Computed values

A surface Hf atom (bonded to 6 O, and to Cl of the adsorbate; 1.6 Å below the adsorbate-free surface's top heavy atom; one of 2 alike) beside intact adsorbed HfCl4 on hydroxylated monoclinic HfO2(-111), with 2.3 terminal OH and 2.3 bridging OH per nm² (coverage 0.76 per nm²) was studied in r2SCAN ΔSCF on r2SCAN+rVV10 geometries (remark: its lab check passed, but had no case like this; partly dissociated, with a bond stretched by over 18%; its calibration, in a metal, may not carry over; at best metastable, as a reacted form is lower; a bond of the surface opens; less sure for a transition metal in a compound), where its BE(Hf 4f7/2) relative to E_vac of the surface prior to adsorption (single-line experimental calibration) equals 21.51 eV.